First-principles data

compound	system	theory	remark	transition level above valence band of amorphous InGaZnO4 (+2/+1) [eV]	transition level above valence band of amorphous InGaZnO4 (+1/0) [eV]
O-vacancy complex with 2 N in place of 2 neighboring O, near the interface between amorphous Al<sub>2</sub>O<sub>3</sub> and the amorphous InGaZnO<sub>4</sub> beneath it	5.1 Å from interface 1 on the amorphous Al<sub>2</sub>O<sub>3</sub> side	HSE	one site in one model; a metastable level; the glass itself may hold the carrier; the defect moves or rebonds away from this site; includes a wider rearrangement of the stack; this method missed its lab check	2.46	1.93